First-principles data

| formula | space group | method | result |
|---|---|---|---|
| LiLuCu2F8 | I422 | r2SCAN+U | average QTAIM atomic volume of Li 3.6 Å3; average QTAIM atomic volume of Lu 11.1 Å3; average QTAIM atomic volume of Cu 9.6 Å3; average QTAIM atomic volume of F 12.8 Å3 |
| RbSnSb | R3m | r2SCAN+rVV10 | average QTAIM atomic volume of Rb 31.6 Å3; average QTAIM atomic volume of Sn 39.2 Å3; average QTAIM atomic volume of Sb 44.3 Å3 |
| NiSe₂Br | C2/m | r2SCAN+rVV10 | average QTAIM atomic volume of Ni 10.2 Å3; average QTAIM atomic volume of Se 23.8 Å3; average QTAIM atomic volume of Br 32.1 Å3 |
| Tl₂MnF₅·H₂O | Cmcm | r2SCAN+U+rVV10 | average QTAIM atomic volume of Tl 26.5 Å3; average QTAIM atomic volume of Mn 7.4 Å3; average QTAIM atomic volume of O 17.1 Å3; average QTAIM atomic volume of H 1.7 Å3; average QTAIM atomic volume of F 14.0 Å3 |
| VPuNaBr₆ | P3̄1c | r2SCAN+U | average QTAIM atomic volume of Na 10.3 Å3; average QTAIM atomic volume of Pu 21.5 Å3; average QTAIM atomic volume of V 12.5 Å3; average QTAIM atomic volume of Br 39.3 Å3 |
| TlPbCuBr4 | P21/m | r2SCAN+rVV10 | average QTAIM atomic volume of Tl 31.5 Å3; average QTAIM atomic volume of Pb 24.6 Å3; average QTAIM atomic volume of Cu 14.3 Å3; average QTAIM atomic volume of Br 33.9 Å3 |
| GdOHSe | P2₁/m | DFT-r2SCAN | average QTAIM atomic volume of Gd 16.3 Å3; average QTAIM atomic volume of O 14.9 Å3; average QTAIM atomic volume of H 2.6 Å3; average QTAIM atomic volume of Se 35.7 Å3 |
| Ni3Zn7 | C2/m | DFT-r2SCAN | average QTAIM atomic volume of Ni 12.8 Å3; average QTAIM atomic volume of Zn 12.2 Å3 |
| Zn₂AcCa | Fm3̄m | DFT-r2SCAN | average QTAIM atomic volume of Ca 15.8 Å3; average QTAIM atomic volume of Ac 30.0 Å3; average QTAIM atomic volume of Zn 31.9 Å3 |
| Zn₅Ag₃ | Cmmm | DFT-r2SCAN | average QTAIM atomic volume of Ag 17.7 Å3; average QTAIM atomic volume of Zn 13.7 Å3 |
| Cu8Ag | Immm | DFT-r2SCAN | average QTAIM atomic volume of Cu 11.7 Å3; average QTAIM atomic volume of Ag 15.8 Å3 |
| KC₂N₃ | P2₁/c | DFT-r2SCAN | average QTAIM atomic volume of K 20.6 Å3; average QTAIM atomic volume of C 6.2 Å3; average QTAIM atomic volume of N 18.2 Å3 |
| Bi₆In₁₂Ag | R3̄ | r2SCAN+rVV10 | average QTAIM atomic volume of Ag 21.6 Å3; average QTAIM atomic volume of In 27.0 Å3; average QTAIM atomic volume of Bi 34.3 Å3 |
| GaTi₇N₂ | Fm3̄m | DFT-r2SCAN | average QTAIM atomic volume of Ti 13.2 Å3; average QTAIM atomic volume of Ga 24.7 Å3; average QTAIM atomic volume of N 11.7 Å3 |
| C₇H₇BBr₂O₄ | P1̄ | r2SCAN+rVV10 | average QTAIM atomic volume of C 10.2 Å3; average QTAIM atomic volume of H 3.6 Å3; average QTAIM atomic volume of B 1.8 Å3; average QTAIM atomic volume of O 18.5 Å3; average QTAIM atomic volume of Br 34.9 Å3 |
| NbTiBa₂S₆ | R3̄m | DFT-r2SCAN | average QTAIM atomic volume of Ba 26.4 Å3; average QTAIM atomic volume of Ti 8.9 Å3; average QTAIM atomic volume of Nb 11.9 Å3; average QTAIM atomic volume of S 26.5 Å3 |